Computed values

* wurtzite AlN [P63mc], Li on Al's site next to Mg on Al's site, charge 0, spin 3/2, about Cs symmetry, nucleus: N with 2 Al at 1.86 Å, 1 Li at 1.97 Å and 1 Mg at 2.08 Å, with the most spin: r2SCAN on HSE06 geometries quadrupolar coupling constant C_Q for nitrogen-14 5.32 MHz, net unpaired spin inside the atomic Voronoi polyhedron 0.720 electrons
* wurtzite gallium nitride [P63mc], Sc–Mn defect pair (Sc_Ga–Mn_Ga), charge +2, spin 1, about Cs symmetry, nucleus: N with 1 Mn at 1.80 Å and 3 Ga at 2.04 Å, 1.8 Å from the atom with the most spin, mean of 2 alike: r2SCAN on HSE06 geometries quadrupolar coupling constant C_Q for nitrogen-14 0.94 MHz, net unpaired spin inside the atomic Voronoi polyhedron -0.019 electrons
* beta-silicon nitride, Os substitutional on Si, charge +1, spin 1/2, about Cs symmetry, nucleus: N with 2 Si at 1.73 to 1.75 Å and 1 Os at 1.88 Å, 1.88 Å from the atom with the most spin, mean of 2 alike: r2SCAN on HSE06 geometries (remark: the sign means little, as η is near 1) quadrupolar coupling constant C_Q for nitrogen-14 -1.52 MHz
* rutile SnO2 [P42/mnm], N on O's site next to N on O's site, charge -1, spin 1/2, about Cs symmetry, nucleus: N with 3 Sn at 2.01 to 2.02 Å, part of the defect, 3.32 Å from the atom with the most spin: r2SCAN on HSE06 geometries quadrupolar coupling constant C_Q for nitrogen-14 -2.90 MHz, net unpaired spin inside the atomic Voronoi polyhedron 0.087 electrons
* hexagonal boron nitride, Be–Al defect pair (Be_B–Al_B), at the measured lattice, charge 0, spin 1/2, about C1 symmetry, nucleus: N with 1 B at 1.41 Å, 1 Be at 1.59 Å and 1 Al at 1.79 Å, with the most spin: r2SCAN on HSE06 geometries quadrupolar coupling constant C_Q for nitrogen-14 4.80 MHz, net unpaired spin inside the atomic Voronoi polyhedron 0.651 electrons